Simulation summary

We ran rev-vdW-DF2 on Si3H8* → SiH3SiHSiH3* + H* on Si-terminated TaSi2(10-12) with 11.8 Si/nm² preadsorbed (simulation cell of 1.53 nm² in the surface plane) and found that its Si–H distance in the transition state, breaking bond is 1.72 Å, its magnitude of the TS imaginary frequency with the slab atoms held fixed is 256 cm-1, its net adsorbate charge at the transition state from Bader analysis is -0.31 e and its change in forward activation energy on including zero-point energy is -0.07 eV. We ran LAK on r²SCAN geometries on an H atom (neighbours Ga at 1.66 Å (which has 4 O), In at 2.17 Å (4 O); nearest O at 2.38 and 2.51 Å) at an O vacancy with one H 2.2 Å away (charge 0; as H on metal; the missing O was bonded to 2 Ga and 1 Zn; the metals nearest to the vacant site are Ga at 1.9 Å, Zn at 2.5 Å, Ga at 2.7 Å, Zn at 3.1 Å and Zn at 3.2 Å) in amorphous phase of In-Ga-Zn-O with 1:1:2 cation stoichiometry (remark: not checked against measurements; a learned potential made the glass; this form is never the stable one in HSE06) and found that its Fermi contact term of the ¹H hyperfine interaction is 18.2 MHz, its smallest-magnitude eigenvalue of the ¹H hyperfine matrix is 16.3 MHz, its principal value of A(¹H) with the second-largest magnitude is 16.5 MHz and its principal ¹H hyperfine coupling constant of greatest magnitude is 21.6 MHz. When the etch step (*O)2SiF2 + Cl(g) → (*O)SiClF2 + *O• (Cl• breaking the Si-O back bond, from the Si side) on non-crystalline SiO2 with 4.1 F atoms per square nanometre (Si site with initial d(Si–F) = 1.56, 1.58 Å and d(Si–O) = 1.60, 1.61 Å, 1.45 nm² supercell) is calculated with HSE06-D3(BJ)//r²SCAN+rVV10 (remark: not checked against measurements; one patch of a glass that a learned potential made; one site of one small amorphous model; the surface is metastable, as it has a lower form; without the halogen atom's spin-orbit coupling), the adsorption energy before reaction (negative if bound) is -0.19 eV, the ΔE from the separated reactants to the product is 1.18 eV and the lowest reaction energy found among the sites, separated reactants to product is 1.06 eV. We ran ωB97M-V//ωB97X-D3(BJ) on the product complex for the gas-phase protonolysis reaction TaH(CH3O)4 + H2 → TaH2(CH3O)3 + CH3OH (calculated as a singlet) (remark: not checked against measurements) and found that its enthalpy relative to the separated reactants at 298 K is 80.9 kJ/mol. When Al on the Hf sublattice at the (-111) twin boundary of monoclinic HfO2 (solute on the Hf sublattice 0.8 Å from the boundary plane, charge state -1, coverage one atom per 1.32 nm²) is calculated with r2SCAN (remark: not checked against measurements; no finite-size charge correction; the two grains differ in potential), the solute segregation energy, referenced to a substitutional site in bulk HfO2 (negative values favour segregation) is -0.60 eV. When missing oxygen atom in amorphous In-Sn oxide with an In-to-Sn atomic ratio of 9:1 (site average) is calculated with DD-PBE0 (remark: a learned potential made the glass; not checked against measurements; some of its traps are shallow in r2SCAN, and may ionise in a larger cell; leaves out sites that trap nothing; at some sites another trap is over 1 eV lower), the transition level ε(2+/0) measured down from the CBM is -0.71 eV, the EC − ε(+2/0) after any downhill hop in each charge state is -0.85 eV and the trap depth of ε(+2/0) below the CBM, no hop between the two charge states is -0.33 eV. We ran r²SCAN ΔSCF on r²SCAN+rVV10 geometries on a surface W atom (bonded to H and 10 W, and to C of the adsorbate; level with the adsorbate-free surface's top heavy atom; one of 2 alike) beside intact adsorbed MgCp2 on clean W(110) (coverage 0.88 × 10¹⁴ cm⁻²) (remark: its lab check passed, but had no case like this; partly dissociated, with a bond stretched by over 18%) and found that its W 4f7/2 core-level binding energy relative to EF (calibrated against one experimental peak) is 31.08 eV, its binding energy offset of the tungsten 4f7/2 photoemission peak from the substrate's own peak is -0.31 eV, its initial-state term of ΔEB(W 4f7/2) relative to the substrate line is -0.18 eV and its W 4f7/2 core-level shift from the substrate line (final-state part only) is -0.13 eV. We ran r2SCAN on a Zn atom (bonded to 4 O at 1.96 to 2.10 Å) in amorphous phase of In-Ga-Zn-O with 2:1:2 cation stoichiometry (quenched sample no. 5, free of defects) (remark: such values missed their lab check; a learned potential made the glass) and found that its ⁶⁷Zn quadrupolar coupling constant C_Q is -20.4 MHz and its electric field gradient asymmetry parameter is 0.73. When Be on Ga's site in CuAu-I ordered InGaAs2 in P-4m2 (an ordered alloy, in its lowest form at each charge) is calculated with HSE06 (remark: not checked against measurements), the relaxation volume in charge state -1 with the Fermi level at the valence band maximum is -14.5 Å3, the V_rel (q = -1, EF = CBM) is -31.2 Å3, the gradient of formation energy against tensile biaxial strain, (001) plane, charge -1, p-type limit (EF at VBM) is 96 meV/% and the change in formation energy per unit tensile strain under uniaxial stress along [100] of the tetragonal cell, charge state -1, Fermi level at the valence band maximum is 47 meV/%. We ran r²SCAN on HSE06 geometries on Ca(Al)–Mg(Al) in AlN (charge 0, spin 1, about Cs symmetry, nucleus: N with 4 Al at 1.86 to 1.90 Å, 2.79 Å from the atom with the most spin, mean of 2 alike) (remark: the ground state is unsure) and found that its Voronoi atomic spin population ρ is 0.065 electrons. We ran PBE0-D3(BJ)//ωB97X-D3(BJ) on the gas-phase dissociative ionization e⁻ + Pt(CO)3(PMe3) → Pt(CO)2(PMe3)⁺ + CO + 2 e⁻ (remark: not checked against measurements) and found that its thermodynamic threshold energy at 0 K is 7.82 eV. When a Si atom (in Cl3Si; bonded to 3 Cl, and to Zr of the surface) of the adsorbed product of the step SiCl3* → SiCl2* + Cl* (earlier: Si2Cl6 dissociates at its bond to SiCl3; SiCl3 = trichlorosilyl) on bare, unpassivated (-111) surface of the monoclinic polymorph of ZrO2 (coverage 0.75 × 10¹⁴ cm⁻²) is calculated with r²SCAN ΔSCF on r²SCAN+rVV10 geometries (remark: not checked against measurements; the product may have lower forms), the chemical shift ΔEb of the silicon 2p3/2 binding energy relative to silicon bonded to 3 chlorine atoms and to silicon in Si2Cl6 vapour is -2.79 eV, the initial-state Si 2p3/2 binding energy shift with respect to Si bound to 3 Cl and another Si in gaseous Si2Cl6 is -1.71 eV and the relaxation contribution to the Si 2p3/2 chemical shift, referenced to silicon bonded to 3 Cl and one Si in the free Si2Cl6 molecule is -1.08 eV. We ran r2SCAN on zinc diffusion by exchange with a vacancy in Ti2N in P4_2/mnm, #136 (substituting for Ti, as a complex with a vacant Ti site) (remark: this method missed its lab check) and found that its Ea for diffusion at constant cv is 1.96 eV. We ran r2SCAN on the recoil ejection of O from the surface of bare rutile SnO2(110) (kick 25° from the outward normal at a random open azimuth to the O atom, which has 2 O-Sn bonds to the surface and is outermost, 1.29 nm² cell at 0 K) (remark: not checked against measurements; not converged with the k-mesh) and found that its energy cost of removing a neutral oxygen atom with all atomic positions fixed is 5.53 eV. We ran RPBE on Cr at the Σ5 (210)[001] symmetric tilt grain boundary in fcc Rh (one solute atom per 0.81 nm²) (remark: only its sign in r2SCAN was checked against measurements) and found that its Rice-Wang change in cleavage work per impurity atom (negative when embrittling), impurity left in place on cleavage is 0.41 eV. We ran HSE06-D3(BJ)//r²SCAN+rVV10 on the etch step (*NH)2(*O)Si(OH) + HF(g) + HF(g) → (*NH)2(*O)SiF + HF(g) + H2O(g) (HF replacing OH, with a second HF as the proton's relay) on amorphous Si2N2O surface with 1.7 NH2/nm², 3.4 OH/nm² and 3.4 NH/nm² (Si center, neighbors before reaction O (1.62 Å), O (1.66 Å), N (1.70 Å) and N (1.73 Å), scission of the 1.62 Å bond, 1.18 nm² cell) (remark: not checked against measurements; its edge-sharing tetrahedra may be unusually reactive; one patch of a glass that a learned potential made; one site of one small amorphous model; the surface is metastable, as it has a lower form) and found that its overall reaction energy (isolated reactants to isolated products) is -0.24 eV, its reaction energy from separated reactants to adsorbed products is -1.01 eV and its ΔE for desorbing both volatile reaction products is 0.77 eV. When anti-site disordering in MoSi2 in I4/mmm, #139 (Bragg–Williams order parameter 0.76, with 1 for perfect order and 0 for complete disorder, initialized ferromagnetically) is calculated with PBEsol (remark: relaxed without spin), the root-mean-square displacement of atoms from their ideal lattice positions is 0.28 Å and the greatest principal strain in any simulation cell with respect to the perfect crystal of equal volume, uncertain by ≤2 points is 2.0 %. When gaseous IrI(CO) (name: carbonyliodoiridium) is calculated with binary-encounter-Bethe (BEB) theory on G0W0 levels//ωB97X-D3(BJ) (remark: not checked against measurements; a ground state's spin is unsure), the electron-impact ionization rate constant (Maxwellian EEDF, Te = 2 eV) is 8.1e-16 m³/s, the electron-impact ionization rate constant (Maxwellian EEDF, Te = 3 eV) is 5.4e-15 m³/s, the electron-impact ionization rate constant (Maxwellian EEDF, Te = 5 eV) is 2.9e-14 m³/s and the electron-impact ionization rate constant (Maxwellian EEDF, Te = 10 eV) is 1.3e-13 m³/s. When one extra Sc atom in ScAl3 in Pm-3m, #221 (occupying an Al site after displacing its Al atom) is calculated with LAK + defect scattering theory (remark: not checked against measurements; less reliable, as a host atom has left its site), the dρ_0/dc (c → 0) is 26.9 μΩ cm per at.%. When a Si atom (bonded to 1 H at 1.48 Å, 2 Si at 2.32 to 2.33 Å and 1 Ge at 2.38 Å; bonded to the added H; 1.6 Å into the Si0.75Ge0.25 from the Si0.75Ge0.25/SiO2 interface at the channel's upper face) at a Si vacancy with added 3 H (charge 0; spin moment 1 μB; 2.9 Å into the Si0.75Ge0.25 from the Si0.75Ge0.25/SiO2 interface at the channel's upper face) in a stack of HfO2/SiO2 on Si0.75Ge0.25(001) pseudomorphically strained to Si is calculated with r²SCAN ΔSCF on HSE06 geometries (remark: atoms' shifts narrowly missed their lab check; one small model of the interface; the alloy is an ordered stand-in; the mean of any spin-split line; the frozen core made Si's shifts 12% too large in test molecules), the Si 2p binding energy shift with respect to the same atom without the defect is 0.00 eV. We ran r2SCAN on F on O's site next to Zr on Al's site in α-Al2O3 in R-3c (in its lowest form at each charge) (remark: the spin is unsure; not checked against measurements) and found that its lowest principal elastic dipole moment at charge 0 (positive sign: defect expands the lattice) is 15.5 eV, its intermediate eigenvalue of the elastic dipole tensor in charge state 0 (positive for lattice expansion) is 23.3 eV and its elastic dipole tensor, max. principal value (q = 0, > 0 for expansion) is 41.3 eV. When Cl migration by the interstitial mechanism in ZrSi2 in Cmcm (at rest Cl takes a site of Si and pushes that atom out, in the fastest direction, along [100], under 1 bar of Cl2, as if the solution stayed dilute and no compound formed) is calculated with r²SCAN + harmonic transition-state theory (remark: not checked against measurements; one saddle of the network is mostly a move of host atoms, with an assumed prefactor; reaching this path from the most stable site may cost more), the common logarithm of the permeability coefficient in atoms per metre per second at 100 °C is -50.0, the common logarithm of the permeability coefficient in atoms per metre per second at 400 °C is -19.9 and the common logarithm of the permeability coefficient in atoms per metre per second at 800 °C is -5.9. We ran DD-RSH-CAM on the Gd(Ga) defect in GaSb and found that its only stable charge state is 0.00 e. We ran rev-vdW-DF2 on Ir(EtCp)(cod) adsorbed on Ir(211) precovered with 7.7 CO per nm² (1.82 nm² cell, cod: 1,5-cyclooctadiene) and found that its shortest interfacial C–Ir bond, adsorbate C to surface Ir is 2.16 Å, its longest C-C bond length in the adsorbate is 1.54 Å and its longest Ir-C bond length in the adsorbate is 2.44 Å.